{"compound": "SnSi5Ge6", "space_group": "No. 6", "system": "under uniaxial strain of +1.6% in the [100] direction, other dimensions fixed", "method": "GLLB-SC", "orientationally averaged effective hole mass (harmonic average) [m₀]": 0.135}
{"compound": "NaK2Cl3", "space_group": "No. 139", "system": "(001)-plane biaxial strain: -3%", "method": "vdW-DF-cx", "orientationally averaged effective hole mass (harmonic average) [m₀]": 1.721, "elastic strain energy [meV/atom]": 9.155, "mean in-plane stress (negative in compression) [GPa]": -1.862}
{"compound": "MoWO6", "space_group": "No. 4", "system": "under uniaxial strain of +2.25% in the [100] direction, other dimensions fixed", "method": "r²SCAN", "remark": "doubtful", "orientationally averaged effective hole mass (harmonic average) [m₀]": 2.079}
{"compound": "monoclinic SnK2Cl6", "system": "(010)-plane biaxial strain: +1.6%", "method": "r²SCAN", "remark": "doubtful", "orientationally averaged effective hole mass (harmonic average) [m₀]": 2.846}
{"compound": "In4GaAl2P7", "space_group": "R3m", "system": "-2% uniaxial strain along [0001]", "method": "PBE", "orientationally averaged effective hole mass (harmonic average) [m₀]": 0.239}
{"compound": "NbTaO5", "space_group": "No. 107", "system": "under 2 GPa", "method": "WC", "remark": "doubtful", "orientationally averaged effective hole mass (harmonic average) [m₀]": 1.464}
{"compound": "BiSbSeTe2", "system": "freestanding sheet, εyy = +4.5%, other strain components zero, y in-plane and ⊥ shortest lattice vector", "method": "PBEsol", "orientationally averaged effective hole mass (harmonic average) [m₀]": 0.412, "elastic strain energy [meV/atom]": 11.55, "uniaxial membrane stress (negative in compression) [N/m]": 2.730}
{"compound": "GaInO3", "space_group": "No. 155", "system": "(11-20)-plane biaxial strain: -1%", "method": "optB88-vdW", "remark": "doubtful", "orientationally averaged effective hole mass (harmonic average) [m₀]": 1.304}
{"compound": "LuGaO3", "space_group": "No. 44", "method": "PBE", "remark": "doubtful", "orientationally averaged effective hole mass (harmonic average) [m₀]": 1.507}
{"compound": "Sn3SiO8", "space_group": "No. 12", "method": "r²SCAN", "orientationally averaged effective hole mass (harmonic average) [m₀]": 1.502}
{"compound": "MgCaOS", "space_group": "No. 8", "method": "BLYP", "orientationally averaged effective hole mass (harmonic average) [m₀]": 1.130}
{"compound": "HgCs2Te2", "space_group": "No. 55", "method": "PBEsol", "remark": "doubtful", "orientationally averaged effective hole mass (harmonic average) [m₀]": 1.851}